Computed values

1. YScH2Br4 (P-6m2, #187): r²SCAN+rVV10 electron effective mass m_n* (density of states) 14 mₑ, N_c at 300 K 1.3e+21 per cm³, energy separation to the next conduction band 0.00 eV, hole eff. mass 2.2 mₑ, hole DOS mass m_dh 3.0 mₑ, VB effective density of states at 300 K 1.3e+20 per cm³
2. CaHf2Rh3 (P4/mmm, #123): r2SCAN ρλ product along the least favorable axis 17.7 ×10⁻¹⁶ Ω m²
3. Li3Pr2(BO3)3 (P21/c, #14): r2SCAN average QTAIM atomic volume of Li 3.1 Å³, average QTAIM atomic volume of Pr 16.4 Å³, average QTAIM atomic volume of B 1.5 Å³, average QTAIM atomic volume of O 14.6 Å³
4. Cs6H5F (C2/m, #12): r²SCAN+rVV10 energy separation ΔE to the next valence band 0.14 eV
5. ordered ZrW0.5Mo1.5 (R-3m, #166): r2SCAN shear modulus G 68.9 GPa, Young's modulus 186 GPa, transverse contraction ratio 0.35, ρ_calc 9.88 g cm⁻³, bulk modulus 203 GPa, elastic anisotropy (universal index) 0.06
6. C26H30N8NiS4 (P-1, #2): r²SCAN + SOC bandgap (r2SCAN, SOC included) 1.36 eV
7. Fe3Ni (P2/m): r2SCAN free-carrier plasma energy without interband screening 6.70 eV, smallest eigenvalue of the unscreened plasma frequency tensor 6.39 eV, first (lowest) plasmon energy 7.06 eV, −ε′/ε″ (633 nm) 0.29, solar absorptance of an opaque sample 35 %, T_lum (film thickness 10 nm) 24 %
8. ordered Na0.8Li0.2NiO2 (C2/m, #12): r²SCAN+U shifted to the HSE06 gap n (λ = 589 nm, E at 26° to a) 2.12, refractive index at 589 nm at 20° to the c axis 2.49, refractive index n_b at 589 nm 2.74
9. CaMg2Ag (P4/nmm, #129): r2SCAN ε_2 at 0.5 eV excluding the intraband (Drude) term 92, ε_2 at 0.75 eV excluding the intraband (Drude) term 44, ε_2 at 1 eV excluding the intraband (Drude) term 26, ε_2 at 1.25 eV excluding the intraband (Drude) term 23, ε_2 at 1.5 eV excluding the intraband (Drude) term 14, ε_2 at 2 eV excluding the intraband (Drude) term 8.6
10. Pd8ZnBi2 (C2/m): r2SCAN intensity reflection coefficient at 450 nm 56 %, intensity reflection coefficient at 550 nm 59 %, intensity reflection coefficient at 633 nm 61 %, intensity reflection coefficient at 650 nm 61 %
11. Ta4W3Cr (P4/mmm, #123): r2SCAN minimum Ta–Cr interatomic distance 2.73 Å, minimum Ta–W interatomic distance 2.78 Å
12. Zr2Pd3Au (P4mm, #99): r2SCAN absorption cross section per particle volume (C_abs/V) for a small sphere immersed in water, 400 to 700 nm 9.3 μm²/μm³, absorption cross section per particle volume (C_abs/V) for a small sphere immersed in water, 700 to 1350 nm 8.3 μm²/μm³
13. Ba2In2SnBi4 (C2/m, #12): r²SCAN+rVV10 barium 5p occupation number per atom 6.0, barycentre of the filled part of the Ba 5p band referenced to the Fermi energy -14.41 eV, indium 5s occupation number per atom 1.4, barycentre of the filled part of the In 5s band referenced to the Fermi energy -5.31 eV, indium 5p occupation number per atom 1.9, tin 5s occupation number per atom 1.8
14. Ag3Zn6Ga2 (C2/m): r2SCAN computed band gap 0.00 eV
15. Sr2Cu3O5 (Immm, #71): r²SCAN shifted to the HSE06 gap computed onset energy in excess of the band gap E_g 0.52 eV, energy at which direct absorption first reaches 10 per micrometre 3.04 eV, absorption coefficient at 589 nm from direct transitions 0.00 per μm, ideal solar cell efficiency η (thickness L = 0.5 μm, direct absorption) 4.2 %
16. BaMgRhIn3 (Pmma, #51): r2SCAN indium 5p occupation number per atom 2.4, barycentre of the filled part of the In 5p band referenced to the Fermi energy -2.35 eV
17. NbVCu2Si4 (P4mm, #99): r2SCAN ε_2 at 0.5 eV excluding the intraband (Drude) term 12, ε_2 at 0.75 eV excluding the intraband (Drude) term 24, ε_2 at 1 eV excluding the intraband (Drude) term 29, ε_2 at 1.25 eV excluding the intraband (Drude) term 23, ε_2 at 1.5 eV excluding the intraband (Drude) term 21, ε_2 at 2 eV excluding the intraband (Drude) term 31
18. Mg2Pt2Zn3 (C2/m): r2SCAN average QTAIM atomic volume of Mg 5.5 Å³, average QTAIM atomic volume of Pt 26.6 Å³, average QTAIM atomic volume of Zn 13.7 Å³
19. Pt5Al2Ge (Pbam, #55): r2SCAN platinum 5d density of states at the Fermi energy per eV per platinum atom 0.37, aluminum 3p density of states at the Fermi energy per eV per aluminum atom 0.31, germanium 4s density of states at the Fermi energy per eV per germanium atom 0.093, germanium 4p density of states at the Fermi energy per eV per germanium atom 0.19
20. La2CoPtGe4 (Amm2, #38): r2SCAN lanthanum 5d density of states at the Fermi energy per eV per lanthanum atom 0.45, lanthanum 4f density of states at the Fermi energy per eV per lanthanum atom 0.082, cobalt 3d density of states at the Fermi energy per eV per cobalt atom 0.69, platinum 5d density of states at the Fermi energy per eV per platinum atom 0.18, germanium 4s density of states at the Fermi energy per eV per germanium atom 0.042, germanium 4p density of states at the Fermi energy per eV per germanium atom 0.25
21. Ba2PdCuSb2 (P-6m2): r²SCAN+rVV10 Drude plasma energy ħΩ_p 3.12 eV, rms Fermi velocity ⟨v_F²⟩^(1/2) 6.72 ×10⁵ m/s, ρλ 35.6 ×10⁻¹⁶ Ω m², ħω_p,min 0.19 eV, maximum Drude plasma frequency 3.82 eV, resistivity–mean free path product along the best axis 23.8 ×10⁻¹⁶ Ω m²
22. Ta8W2Ru (C2/m, #12): r2SCAN tantalum 5d density of states at the Fermi energy per eV per tantalum atom 0.71, tungsten 5d density of states at the Fermi energy per eV per tungsten atom 0.50, ruthenium 4d density of states at the Fermi energy per eV per ruthenium atom 0.30
23. Y2MgInN (P4/mmm): r2SCAN absorption cross section per particle volume (C_abs/V) for a small sphere immersed in water, 400 to 700 nm 13 μm²/μm³, absorption cross section per particle volume (C_abs/V) for a small sphere immersed in water, 700 to 1350 nm 5.7 μm²/μm³
24. Ta4In (C2/m, #12): r2SCAN V_zz at the In nucleus 10.4 ×10²¹ V/m², In quadrupolar asymmetry parameter η_Q 0.40, In quadrupolar coupling constant C_Q (absolute value) 194 MHz, highest zero-field quadrupole resonance frequency of the In nuclei 31.9 MHz